Relaxed structures from a DFT study of the reaction Si-OH + CH3OH → Si-OCH3 + H2O of one molecule with one Si-OH bond in amorphous SiO2 with one OH group to six Si (modelled as Si36O75H6)

They can include metastable forms, forms that only their symmetry keeps from distorting, and reference structures, such as a clean host or a free molecule. Many lattices were held, and may come from another functional. Learned potentials proposed many of the starting structures, and made any amorphous part.

A cell of the film after the reaction, with the volatile product taken out (1 C, 8 H, 75 O and 36 Si atoms), relaxed in r2SCAN+rVV10:
120
Lattice="12.1212 -0.1404 -0.359 -0.1419 11.7578 -0.3131 -0.3611 -0.3112 11.8695" pbc="T T T"
O 9.261 9.688 -0.333
Si 1.923 0.684 0.079
Si 7.601 4.421 0.095
O 10.492 1.491 0.191
O 7.936 5.955 0.448
O 8.781 3.403 0.51
O 1.764 2.189 0.634
Si 2.222 3.729 0.646
Si 8.982 1.803 0.667
O 6.266 3.884 0.809
O 2.53 11.436 0.797
O 3.447 7.813 1.04
O 3.717 3.717 1.232
Si 9.747 9.346 1.169
O 11.362 9.376 1.218
O 1.282 4.706 1.53
O 9.367 7.837 1.601
Si 8.026 6.946 1.73
Si 5.086 4.313 1.805
O 6.835 8.057 1.757
O 5.015 5.914 1.859
O 0.438 7.178 2.143
O 8.822 1.307 2.192
O 9.098 10.436 2.166
Si 2.132 11.044 2.333
Si 3.964 7.039 2.356
O 1.632 9.514 2.528
Si 0.226 8.721 2.583
O 5.817 10.352 2.634
Si 1.216 5.858 2.669
O 1.059 0.282 3.026
O 8.042 5.959 3.011
Si 6.146 8.82 3.008
O 2.717 6.32 3.096
Si 9.283 0.122 3.205
O 5.392 3.734 3.265
O 4.752 8.044 3.346
O 3.391 11.219 3.296
O 5.544 1.129 3.516
Si 4.973 11.371 3.577
O 10.791 0.433 3.72
O 11.674 8.624 3.699
O 0.346 2.649 3.938
O 0.431 5.276 3.949
H 7.928 6.253 3.923
Si 0.202 1.055 4.134
O 3.284 2.458 4.136
Si 4.912 2.481 4.141
O 7.15 8.775 4.271
O 8.296 0.039 4.484
H 2.85 2.048 4.897
Si 0.239 3.97 4.863
H 8.357 2.058 5.057
O 10.871 3.785 5.165
Si 11.165 8.802 5.209
O 5.134 11.033 5.151
O 9.576 9.143 5.28
C 8.332 1.056 5.503
H 6 10.867 5.547
O 0.83 0.711 5.594
O 5.469 2.671 5.643
Si 8.034 8.77 5.605
O 1.348 4.016 6.044
O 11.444 7.434 6.025
H 9.207 0.907 6.142
H 7.423 0.975 6.1
O 7.948 7.238 6.148
O -0.111 10.128 6.258
O 4.73 5.078 6.601
Si 10.389 4.121 6.669
O 8.937 4.837 6.666
O 7.375 9.797 6.698
Si 0.517 -0.144 6.93
Si 4.861 3.489 6.887
H 5.367 5.666 7.033
O 3.373 2.879 7.208
O 11.506 5.127 7.3
Si 8.459 6.254 7.33
O 11.445 0.422 7.418
Si 1.938 3.597 7.487
Si 11.313 6.721 7.471
O 10.364 2.804 7.602
O 1.872 -0.11 7.813
O 9.786 6.906 8.017
O 5.887 3.226 8.108
Si 11.544 1.853 8.177
O 0.882 2.61 8.218
O 7.209 6.059 8.325
Si 7.188 9.9 8.317
O 2.245 4.806 8.528
O 5.849 9.132 8.831
O 3.547 10.341 8.811
O 0.28 7.422 8.859
Si 2.101 11.023 8.939
O 8.483 9.171 8.962
O 7.186 -0.3 9.118
H 7.251 5.429 9.067
O 0.929 9.948 9.229
Si 5.656 3.204 9.696
O 11.338 1.637 9.76
Si 4.681 9.737 9.792
O 9.841 11.154 9.79
Si 0.345 8.629 9.935
Si 2.866 4.756 10.022
O 10.946 8.747 10.043
O 4.281 3.963 10.051
Si 9.571 9.586 10.081
O 5.645 1.665 10.171
O 6.924 4.014 10.358
O 2.277 0.334 10.484
Si 6.49 0.323 10.474
O 3.096 6.249 10.562
O 5.337 10.927 10.69
Si 10.902 0.501 10.827
O 4.005 8.655 10.757
O 1.842 3.976 10.997
O 1.366 8.194 11.109
Si 2.883 7.649 11.327
O 7.593 0.683 11.585
O 0.049 -0.165 11.767

A cell of the film after the reaction, with the volatile product taken out (1 C, 8 H, 75 O and 36 Si atoms), relaxed in r2SCAN+rVV10:
120
Lattice="12.1212 -0.1404 -0.359 -0.1419 11.7578 -0.3131 -0.3611 -0.3112 11.8695" pbc="T T T"
O 9.261 9.679 -0.334
Si 1.928 0.684 0.077
Si 7.601 4.417 0.1
O 10.497 1.485 0.198
O 8.79 3.407 0.51
O 7.931 5.952 0.452
O 1.767 2.192 0.626
Si 2.221 3.732 0.645
Si 8.985 1.804 0.662
O 6.272 3.871 0.82
O 2.536 11.442 0.801
O 3.451 7.808 1.04
O 3.718 3.721 1.224
Si 9.744 9.339 1.169
O 11.359 9.373 1.221
O 1.28 4.7 1.538
O 9.367 7.831 1.605
Si 8.023 6.943 1.733
Si 5.087 4.309 1.807
O 6.836 8.059 1.757
O 5.022 5.911 1.858
O 0.444 7.177 2.143
O 8.813 1.3 2.184
O 9.09 10.43 2.163
Si 2.133 11.047 2.334
Si 3.969 7.034 2.356
O 1.631 9.517 2.523
Si 0.228 8.72 2.583
O 5.812 10.351 2.639
Si 1.219 5.856 2.672
O 1.063 0.288 3.027
O 8.035 5.958 3.015
Si 6.147 8.819 3.009
O 2.723 6.314 3.096
Si 9.278 0.118 3.198
O 5.378 3.732 3.269
O 4.754 8.04 3.346
O 3.388 11.215 3.306
O 5.536 1.126 3.527
Si 4.97 11.366 3.586
O 10.788 0.426 3.706
O 11.681 8.618 3.7
O 0.333 2.651 3.939
H 7.935 6.253 3.927
O 0.434 5.278 3.955
Si 0.196 1.056 4.131
O 3.274 2.459 4.141
Si 4.902 2.478 4.147
O 7.153 8.771 4.271
O 8.295 0.042 4.481
H 2.838 2.01 4.878
Si 0.233 3.971 4.866
H 8.405 2.063 5.039
O 10.862 3.795 5.165
Si 11.171 8.797 5.21
O 5.136 11.025 5.159
O 9.581 9.135 5.279
C 8.34 1.066 5.493
O 0.82 0.713 5.595
O 5.462 2.671 5.647
Si 8.039 8.764 5.604
H 6.004 10.866 5.552
O 11.453 7.432 6.028
H 9.198 0.897 6.15
H 7.415 1.016 6.071
O 1.338 4.007 6.051
O 7.953 7.232 6.146
O -0.109 10.126 6.256
O 4.698 5.081 6.571
Si 10.386 4.12 6.674
O 8.933 4.832 6.683
O 7.379 9.79 6.696
Si 0.517 -0.146 6.93
Si 4.849 3.498 6.883
H 5.318 5.689 6.997
O 3.37 2.877 7.216
O 11.504 5.124 7.306
Si 8.461 6.256 7.336
O 11.449 0.415 7.427
Si 1.934 3.594 7.492
Si 11.318 6.719 7.474
O 10.368 2.796 7.597
O 1.875 -0.112 7.809
O 9.791 6.911 8.015
O 5.881 3.265 8.104
Si 11.545 1.849 8.182
O 0.884 2.607 8.23
O 7.213 6.077 8.337
Si 7.192 9.898 8.316
O 2.244 4.808 8.528
O 5.852 9.132 8.832
O 3.55 10.338 8.808
O 0.284 7.417 8.865
Si 2.104 11.021 8.935
O 8.487 9.17 8.961
O 7.192 -0.301 9.11
H 7.249 5.441 9.074
O 0.932 9.945 9.225
Si 5.651 3.212 9.692
O 11.333 1.638 9.765
Si 4.684 9.741 9.792
O 9.843 11.151 9.796
Si 0.35 8.628 9.936
Si 2.862 4.761 10.023
O 10.951 8.747 10.044
O 5.644 1.665 10.143
O 4.273 3.96 10.061
Si 9.573 9.583 10.082
O 6.918 4.013 10.364
O 2.281 0.33 10.482
Si 6.493 0.329 10.46
O 3.101 6.257 10.554
O 5.341 10.935 10.684
Si 10.905 0.498 10.831
O 4.01 8.662 10.762
O 1.833 3.991 11.001
O 1.372 8.199 11.111
Si 2.888 7.652 11.327
O 7.596 0.699 11.569
O 0.054 -0.168 11.766

A cell of the film with the gas or its products, at a minimum along the reaction's path (1 C, 10 H, 76 O and 36 Si atoms), relaxed in r2SCAN+rVV10:
123
Lattice="11.9688 -0.2539 -0.1469 -0.2523 11.9555 0.0988 -0.1467 0.0987 11.6706" pbc="T T T"
Si 11.085 1.584 -0.096
O 7.702 3.046 -0.062
O 3.756 8.359 0.141
Si 11.822 4.376 0.19
Si 7.959 4.653 0.182
O 0.697 1.603 0.347
O 5.118 3.129 0.31
O 4.117 10.757 0.342
O 6.513 5.338 0.452
Si 5.066 9.402 0.463
H 6.837 10.9 0.704
Si 5.067 4.661 0.79
O 8.903 8.66 1.227
O 10.366 1.075 1.261
O 6.329 10.304 1.269
O 8.931 4.997 1.437
O 11.502 4.262 1.784
O 5.281 8.433 1.969
H 3.982 6.832 2.072
H 5.678 -0.008 2.197
O 4.777 4.717 2.355
Si 10.691 0.106 2.52
O 5.344 0.863 2.483
Si 10.038 4.488 2.478
H 6.018 8.773 2.53
O 9.377 10.859 2.603
C 4.242 7.692 2.671
Si 9.075 9.272 2.715
O -0.044 11.679 2.697
H 3.377 8.343 2.772
O 2.753 0.309 2.868
O 9.405 3.154 3.147
Si 4.082 1.049 3.47
H 10.325 7.572 3.528
O 10.284 8.542 3.501
H 4.657 7.403 3.633
O 7.675 9.148 3.566
Si 1.27 11.428 3.596
O 3.832 2.634 3.712
O 10.374 5.529 3.699
Si 4.479 4.124 3.821
O 1.625 9.831 3.816
O 10.476 0.933 3.931
Si 9.967 2.387 4.457
O 3.421 5.178 4.465
O 5.898 4.152 4.575
O 4.341 0.349 4.928
O 0.88 5.547 4.858
O 3.983 9.628 4.911
O 1.216 0.052 4.98
Si 11.301 5.008 4.961
Si 7.53 9.866 5.037
O 6.253 10.845 5.023
H 9.158 11.495 5.048
O 11.108 3.385 5.065
Si 2.436 9.18 5.09
O 2.414 7.575 5.218
Si 2.349 5.954 5.374
H 6.088 3.842 5.472
O 8.845 10.685 5.473
Si 4.734 10.92 5.544
O 8.851 2.169 5.611
O 7.325 8.695 6.127
O 10.807 5.842 6.248
O 1.862 9.912 6.441
Si 0.914 11.248 6.499
O 11.393 10.469 6.622
O 2.603 5.501 6.913
Si 8.459 2.791 7.064
O 6.893 3.242 7.067
O 4.568 10.791 7.143
O 8.374 6.551 7.216
O 1.698 3.08 7.361
O 9.315 4.1 7.384
Si 9.706 5.652 7.418
Si 8.113 8.138 7.418
O 1.62 0.38 7.505
O 4.312 3.527 7.516
O 9.578 8.799 7.566
O 5.611 1.168 7.717
Si 2.836 4.165 7.807
O 11.389 1.517 7.865
Si 10.528 10.038 7.907
Si 5.645 2.746 7.995
Si 1.049 1.785 8.089
O 8.78 1.712 8.23
O 9.644 11.304 8.38
Si 5.059 11.654 8.411
H 2.443 9.16 8.54
Si 10.107 0.892 8.673
O 7.225 8.443 8.727
O 10.398 6.029 8.821
O 6.398 10.965 9.004
O 11.573 9.617 9.076
O 2.728 4.52 9.374
O 2.945 9.16 9.364
O 5.948 3.039 9.547
O 1.497 1.922 9.62
O 3.954 11.853 9.568
Si 6.885 9.626 9.779
O 10.358 0.928 10.272
Si 9.877 6.279 10.325
O 2.041 6.858 10.32
O 8.531 5.396 10.556
O 9.549 7.824 10.563
O 8.216 10.039 10.626
Si 2.439 5.366 10.722
Si 2.453 8.385 10.703
O 5.763 9.091 10.781
Si 0.071 10.147 10.755
O 0.899 11.52 10.793
Si 1.61 1.073 10.982
Si 4.361 0.229 11.056
Si 6.121 2.549 11.086
O 5.836 0.959 11.205
O 10.784 3.262 11.233
O 11.063 5.867 11.333
O 1.043 8.987 11.275
Si 9.306 9.158 11.43
O 3.129 1.185 11.49
O 10.705 9.976 11.542
O 1.261 4.651 11.602
O 3.751 5.481 11.646

A cell of the film with the gas or its products, at a minimum along the reaction's path (1 C, 10 H, 76 O and 36 Si atoms), relaxed in r2SCAN+rVV10:
123
Lattice="11.9688 -0.2539 -0.1469 -0.2523 11.9555 0.0988 -0.1467 0.0987 11.6706" pbc="T T T"
O 3.456 0.833 -0.022
O 7.74 3.158 0.044
Si 8.005 4.763 0.247
Si 4.964 9.146 0.226
O 0.879 1.571 0.277
O 5.139 3.275 0.276
Si -0.054 4.632 0.261
O 6.567 5.455 0.541
O 4.831 10.738 0.569
Si 5.094 4.803 0.814
O 10.505 1.168 1.189
O 8.797 8.807 1.189
O 9.02 5.125 1.462
O 5.316 8.389 1.63
O 11.554 4.26 1.698
H 1.741 8.243 1.687
H 2.573 6.647 1.794
H 6.12 8.619 2.128
H 5.705 0.201 2.323
O 4.695 4.855 2.357
C 2.136 7.476 2.354
Si 10.794 0.195 2.453
Si 10.14 4.554 2.461
O 9.464 10.964 2.526
O 5.397 1.079 2.581
O 0.049 11.769 2.613
H 3.969 8.251 2.705
Si 9.079 9.404 2.673
O 2.813 0.463 2.873
H 1.337 7.101 2.995
O 9.481 3.249 3.157
O 3.155 8.026 3.218
O 10.256 8.6 3.426
H 10.271 7.631 3.48
O 7.657 9.385 3.487
Si 4.099 1.198 3.551
Si 1.337 11.53 3.555
O 10.562 5.592 3.657
O 1.688 9.949 3.697
O 3.847 2.777 3.809
O 10.582 1.016 3.86
Si 4.547 4.252 3.851
Si 10.079 2.447 4.434
O 6.037 4.191 4.466
O 3.603 5.3 4.637
Si 2.626 9.107 4.801
O 4.161 9.69 4.79
O 1.226 0.134 4.932
Si 11.445 5.057 4.948
O 1.036 5.552 4.889
O 4.342 0.428 4.973
O 11.215 3.44 5.049
Si 7.561 10.032 4.999
H 9.234 11.616 5.022
O 6.319 11.049 5.101
H 6.22 3.852 5.354
O 8.936 10.775 5.392
Si 2.461 6.015 5.512
O 2.446 7.625 5.507
Si 4.762 10.988 5.546
O 8.999 2.155 5.607
O 7.378 8.823 6.051
O 10.926 5.902 6.221
O 2.05 9.945 6.189
Si 1.055 11.196 6.378
O 11.539 10.396 6.544
Si 8.58 2.809 7.038
O 6.985 3.095 7.033
O 2.629 5.47 7.038
O 8.443 6.638 7.028
O 4.584 10.826 7.148
O 9.325 4.198 7.255
Si 9.752 5.734 7.321
Si 8.173 8.208 7.305
O 1.783 0.261 7.445
O 1.922 2.961 7.404
O 4.484 3.612 7.504
O 9.628 8.871 7.507
Si 2.975 4.116 7.848
Si 10.571 10.132 7.789
O 5.513 1.188 7.938
O 11.631 1.502 7.916
Si 5.75 2.767 8.037
Si 1.288 1.649 8.102
H 2.361 9.06 8.061
O 9.678 11.429 8.149
O 9.005 1.857 8.272
Si 5.091 11.604 8.458
Si 10.281 0.929 8.631
O 7.299 8.425 8.647
O 10.353 6.108 8.765
O 6.495 10.941 8.922
O 2.671 9.143 8.976
O 11.512 9.849 9.069
O 2.887 4.359 9.446
O 1.83 1.645 9.615
O 6.116 3.17 9.556
Si 7.005 9.621 9.696
O 4.122 11.563 9.76
O 2.11 6.751 10.03
O 10.546 0.835 10.23
Si 9.903 6.299 10.296
Si 2.28 8.329 10.299
O 8.334 10.066 10.506
O 8.553 5.441 10.577
O 9.601 7.832 10.622
Si 2.55 5.351 10.672
Si 0.054 10.126 10.738
O 5.936 9.042 10.757
Si 1.817 0.9 11.039
O 0.873 8.766 10.988
O 1.078 11.331 10.996
Si 6.188 2.688 11.106
O 10.983 3.231 11.096
Si 4.64 0.148 11.175
O 5.965 1.093 11.198
O 11.132 5.842 11.23
O 3.424 8.631 11.408
Si 9.336 9.195 11.422
Si 11.124 1.664 11.495
O 1.379 4.722 11.618
O 3.832 5.657 11.603
O 10.753 9.963 11.605

A cell of the film with the gas or its products, at a minimum along the reaction's path (1 C, 10 H, 76 O and 36 Si atoms), relaxed in r2SCAN+rVV10:
123
Lattice="11.9688 -0.2539 -0.1469 -0.2523 11.9555 0.0988 -0.1467 0.0987 11.6706" pbc="T T T"
Si 11.099 1.496 -0.094
O 7.613 3.084 -0.003
O 4.995 3.194 0.159
Si 11.783 4.309 0.194
Si 4.754 9.092 0.186
O 0.71 1.498 0.336
Si 7.873 4.683 0.261
O 4.451 10.668 0.44
O 6.423 5.36 0.542
Si 4.949 4.689 0.758
O 10.384 1.013 1.277
O 8.926 8.642 1.294
O 8.871 4.987 1.507
O 5.473 8.509 1.512
O 11.449 4.216 1.786
O 6.733 11.225 1.842
H 6.483 10.301 2.024
H 7.659 11.316 2.112
H 4.259 6.975 2.235
H 5.929 0.385 2.287
O 4.547 4.652 2.296
Si 10.763 0.076 2.544
O 5.318 1.138 2.505
Si 10.003 4.459 2.511
C 4.693 7.918 2.564
O 9.459 10.811 2.677
O 0.016 11.649 2.677
Si 9.176 9.207 2.788
O 2.815 0.253 2.862
H 3.89 8.597 2.855
O 9.401 3.116 3.19
H 5.354 7.746 3.415
Si 4.066 1.105 3.497
O 10.408 8.471 3.519
H 10.428 7.5 3.56
O 7.79 9.13 3.631
Si 1.326 11.384 3.581
O 10.373 5.497 3.728
O 3.646 2.648 3.806
Si 4.392 4.097 3.799
O 1.62 9.779 3.802
O 10.554 0.916 3.941
O 5.879 4.051 4.419
Si 10.005 2.35 4.482
O 3.464 5.2 4.539
O 4.369 0.375 4.932
O 0.89 5.523 4.854
O 1.267 0.021 4.96
Si 11.316 4.983 4.983
O 3.927 9.642 4.955
O 6.221 10.816 4.983
O 11.126 3.362 5.095
Si 2.403 9.142 5.099
Si 7.512 9.862 5.06
H 9.142 11.495 5.118
H 6.088 3.746 5.314
O 2.41 7.547 5.261
Si 2.346 5.932 5.413
Si 4.715 10.924 5.54
O 8.904 2.075 5.639
O 8.783 10.717 5.562
O 7.257 8.709 6.156
O 10.84 5.82 6.279
O 1.751 9.836 6.441
O 11.301 10.535 6.532
Si 0.866 11.215 6.468
Si 8.448 2.756 7.048
O 6.867 3.132 6.98
O 2.536 5.446 6.957
O 8.367 6.547 7.139
O 4.549 10.792 7.14
O 9.258 4.102 7.309
O 1.701 2.987 7.401
Si 9.68 5.639 7.396
Si 8.091 8.119 7.395
O 1.6 0.298 7.501
O 4.313 3.52 7.48
O 9.55 8.801 7.523
O 5.515 1.152 7.839
Si 2.824 4.096 7.814
Si 10.422 10.109 7.812
O 11.401 1.467 7.931
Si 5.638 2.739 7.978
Si 1.063 1.691 8.13
O 8.782 1.772 8.289
H 2.149 9.115 8.271
O 9.5 11.338 8.302
Si 5.04 11.598 8.44
Si 10.073 0.881 8.692
O 7.242 8.373 8.738
O 10.296 5.997 8.838
O 11.479 9.798 8.997
O 6.418 10.915 8.951
O 2.588 9.046 9.13
O 2.739 4.368 9.402
O 6.019 3.121 9.494
O 1.571 1.734 9.648
Si 6.835 9.57 9.746
O 3.973 11.631 9.653
O 1.844 6.677 10.115
O 10.35 0.831 10.287
Si 9.816 6.253 10.354
Si 2.094 8.237 10.43
O 8.443 5.431 10.634
O 9.554 7.812 10.603
O 5.606 9.012 10.61
Si 2.374 5.278 10.686
O 8.078 9.947 10.709
Si -0.07 10.125 10.701
O 0.955 11.338 10.922
Si 1.65 0.914 11.031
Si 6.07 2.608 11.037
Si 4.453 0.13 11.108
O 5.821 1.019 11.13
O 0.694 8.761 11.059
O 10.787 3.17 11.232
O 11.011 5.785 11.323
Si 9.239 9.132 11.468
O 10.594 10.029 11.51
O 3.158 0.981 11.576
O 1.231 4.583 11.623
O 3.678 5.575 11.588
O 3.227 8.422 11.565

A cell of the film after the reaction, with the volatile product taken out (1 C, 8 H, 75 O and 36 Si atoms), relaxed in r2SCAN+rVV10:
120
Lattice="11.9688 -0.2539 -0.1469 -0.2523 11.9555 0.0988 -0.1467 0.0987 11.6706" pbc="T T T"
Si 11.178 1.518 -0.097
O 3.343 0.696 0.03
O 7.636 3.055 0.043
O 5.015 3.199 0.245
Si 11.823 4.34 0.164
Si 7.914 4.658 0.24
Si 4.802 8.998 0.173
O 0.791 1.506 0.311
O 6.476 5.358 0.49
O 4.758 10.594 0.573
Si 4.995 4.738 0.758
O 10.458 1.106 1.286
O 5.487 8.13 1.334
O 8.794 8.694 1.277
O 8.902 5.004 1.481
O 11.463 4.24 1.75
O 4.617 4.774 2.307
H 5.699 0.056 2.383
Si 10.734 0.105 2.526
O 5.321 0.929 2.549
Si 10.026 4.471 2.492
H 3.949 7.534 2.607
C 4.959 7.963 2.648
O 9.389 10.895 2.601
Si 8.998 9.332 2.748
O -0.028 11.627 2.662
O 2.774 0.212 2.852
O 9.416 3.137 3.184
H 5.616 7.28 3.191
H 4.933 8.92 3.168
Si 4.009 1.07 3.49
O 3.689 2.65 3.633
H 10.205 7.584 3.56
O 10.156 8.552 3.567
O 7.586 9.362 3.552
Si 1.275 11.339 3.558
O 10.396 5.508 3.708
Si 4.426 4.102 3.757
O 1.573 9.732 3.763
O 10.551 0.928 3.941
O 5.896 3.983 4.41
Si 10.011 2.365 4.479
O 3.486 5.142 4.561
O 0.917 5.51 4.825
O 4.247 0.439 4.981
Si 11.339 4.991 4.958
O 3.86 9.706 4.953
Si 7.419 9.985 5.042
O 0.991 11.932 5.039
O 11.14 3.372 5.087
Si 2.362 9.115 5.067
O 6.124 10.943 5.101
H 9.112 11.556 5.074
O 2.452 7.521 5.231
H 6.067 3.677 5.312
Si 2.367 5.906 5.406
O 8.716 10.805 5.533
O 8.919 2.092 5.648
Si 4.598 10.988 5.602
O 7.221 8.768 6.083
O 10.883 5.834 6.256
O 1.662 9.768 6.404
O 11.259 10.573 6.531
Si 0.835 11.184 6.453
O 6.873 3.056 7.034
O 2.536 5.425 6.954
O 8.386 6.594 6.984
Si 8.472 2.771 7.06
O 4.37 10.831 7.19
O 9.226 4.159 7.258
Si 9.678 5.687 7.33
Si 8.063 8.144 7.3
O 1.77 2.94 7.431
O 1.635 0.246 7.475
O 4.354 3.545 7.518
O 9.494 8.859 7.497
Si 2.851 4.092 7.83
Si 10.378 10.149 7.808
O 5.433 1.132 7.947
O 11.501 1.448 8.02
Si 5.64 2.715 8.042
Si 1.16 1.632 8.166
H 2.064 9.083 8.226
O 8.879 1.85 8.325
O 9.483 11.395 8.302
Si 4.977 11.558 8.489
Si 10.129 0.907 8.728
O 7.203 8.301 8.653
O 10.253 6.074 8.78
O 6.376 10.833 8.858
O 11.423 9.813 8.994
O 2.481 9.115 9.098
O 2.741 4.384 9.413
O 6.014 3.096 9.561
O 1.766 1.618 9.654
Si 6.785 9.489 9.666
O 4.022 11.516 9.79
O 1.908 6.721 10.1
O 10.388 0.819 10.323
Si 9.808 6.244 10.317
Si 2.051 8.294 10.412
O 5.55 8.917 10.515
O 8.485 5.343 10.586
O 9.477 7.773 10.64
O 8.01 9.904 10.636
Si 2.417 5.323 10.685
Si -0.139 10.104 10.703
O 0.612 8.724 11.033
O 0.907 11.292 10.96
Si 1.717 0.829 11.061
Si 6.078 2.596 11.108
Si 4.545 0.033 11.228
O 5.855 1.003 11.226
O 10.882 3.181 11.179
O 11.04 5.79 11.248
O 3.153 8.599 11.549
Si 9.155 9.12 11.455
O 10.517 10.006 11.498
O 1.285 4.651 11.649
O 3.738 5.611 11.563

A cell of the film after the reaction, with the volatile product taken out (1 C, 8 H, 75 O and 36 Si atoms), relaxed in r2SCAN+rVV10:
120
Lattice="11.9688 -0.2539 -0.1469 -0.2523 11.9555 0.0988 -0.1467 0.0987 11.6706" pbc="T T T"
Si 11.198 1.45 -0.122
O 3.348 0.6 0.039
O 7.614 2.976 0.077
Si 11.814 4.277 0.131
Si 4.764 8.889 0.133
O 4.994 3.139 0.183
O 0.811 1.444 0.282
Si 7.896 4.582 0.257
O 6.459 5.283 0.507
O 4.763 10.477 0.526
Si 4.968 4.67 0.726
O 10.476 1.056 1.26
O 5.402 7.993 1.302
O 8.73 8.686 1.279
O 8.887 4.936 1.494
O 11.449 4.175 1.717
O 4.551 4.664 2.268
Si 10.736 0.055 2.509
O 5.203 0.836 2.5
Si 10.031 4.414 2.49
H 3.856 7.527 2.616
C 4.878 7.929 2.627
O 9.333 10.905 2.569
O -0.06 11.504 2.62
Si 8.941 9.348 2.742
O 2.74 0.109 2.804
H 6.057 1.172 2.796
H 4.885 8.919 3.08
O 9.42 3.092 3.212
H 5.517 7.262 3.21
Si 3.909 1.024 3.465
H 10.174 7.608 3.53
Si 1.247 11.226 3.513
O 3.501 2.593 3.607
O 10.106 8.573 3.561
O 7.542 9.362 3.567
Si 4.344 3.99 3.713
O 10.427 5.456 3.694
O 1.558 9.622 3.731
O 10.668 0.922 3.895
O 5.824 3.694 4.304
Si 10.074 2.304 4.473
O 3.532 5.086 4.572
O 0.949 5.462 4.815
Si 11.368 4.954 4.95
O 3.838 9.69 4.924
O 4.188 0.433 4.964
Si 2.363 9.046 5.044
O 0.983 11.832 4.993
O 11.164 3.337 5.101
Si 7.362 9.991 5.05
O 6.086 10.969 5.147
H 6.003 3.534 5.242
O 2.504 7.457 5.236
Si 2.398 5.845 5.408
O 8.665 10.846 5.479
O 8.983 1.963 5.65
Si 4.541 10.983 5.589
H 8.613 11.805 5.59
O 7.175 8.75 6.068
O 10.916 5.808 6.246
O 1.634 9.68 6.375
Si 0.814 11.101 6.413
O 11.238 10.503 6.495
O 8.395 6.573 6.88
Si 8.5 2.719 7.027
O 6.894 2.958 6.99
O 2.561 5.344 6.95
O 9.208 4.136 7.134
O 4.284 10.809 7.172
Si 9.668 5.66 7.271
Si 8.033 8.101 7.259
O 1.627 0.161 7.43
O 1.816 2.846 7.414
O 4.39 3.47 7.515
O 9.444 8.847 7.483
Si 2.88 4.008 7.822
Si 10.343 10.129 7.775
O 5.473 1.047 7.941
O 11.532 1.403 8.006
Si 5.675 2.629 8.024
Si 1.19 1.544 8.145
H 2.046 9.03 8.158
O 9.456 11.403 8.222
O 8.929 1.868 8.332
Si 4.948 11.478 8.475
O 7.183 8.179 8.624
Si 10.154 0.88 8.708
O 10.173 6.023 8.752
O 6.325 10.694 8.806
O 2.454 9.047 9.036
O 11.372 9.822 8.98
O 2.75 4.298 9.402
O 6.072 3.015 9.537
O 1.797 1.496 9.631
Si 6.749 9.366 9.635
O 4.015 11.46 9.788
O 1.895 6.645 10.035
O 10.413 0.741 10.298
Si 9.764 6.169 10.304
Si 2.014 8.224 10.344
O 5.527 8.773 10.488
O 8.46 5.245 10.59
O 7.977 9.816 10.589
Si 2.409 5.262 10.652
O 9.422 7.683 10.673
Si -0.175 10.04 10.684
O 0.56 8.636 10.941
O 0.895 11.199 10.982
Si 1.731 0.732 11.053
Si 6.077 2.521 11.087
O 10.894 3.109 11.14
O 5.855 0.931 11.221
O 11.021 5.715 11.201
Si 4.303 11.9 11.337
O 3.73 5.565 11.528
O 3.101 8.534 11.492
Si 9.109 9.054 11.451
O 10.483 9.922 11.486
O 1.278 4.604 11.626
